Compound  Case  Theory  Remark  Result
Al-doped (20$\bar{2}$1)[1$\bar{2}$10] symmetric tilt GB in hcp Ru  substituting for Ru 1.3 Å from the boundary plane, one solute atom per 0.72 nm²  r²SCAN  this method missed its lab check  segregation energy from substitutional solution in bulk ruthenium (negative when the solute is bound) -0.32 eV
CNH2 adsorbed on Al-terminated θ-CuAl2(001)  -  RPBE//rev-vdW-DF2  the same calculation in rev-vdW-DF2 missed its lab check  formation energy relative to CH$_4$(g), NH$_3$(g) and H$_2$(g) 2.29 eV
Si$_4$O$_5$N$_2$/Si(001)  Si dangling bond (backed by three Si, a centre of the Pb family) near the interface, 0.9 Å into the Si from interface 1, total charge +1, reaction: Si-H + H on an anion → bare Si + H2  HSE06  one path at one site in one model; the H2 is bound to the site; this method missed its lab check  forward activation energy 1.09 eV; backward barrier 0.25 eV; reaction energy 0.84 eV
the aqueous cleavage of the Si-C bond of Si(OH)3-CH2SiH3 (a cluster model of SiC or SiCO) by HF2⁻  2 further explicit waters, etchant at 1 mol/L, associative path  DLPNO-CCSD(T)/CBS//B3LYP-D4 plus ωB97M-V/SMD solvation  this method missed its lab check; the change with temperature is unreliable  per-bond log10 TST rate (rate in s⁻¹) for 1 M etchant at T = 80 °C -10.2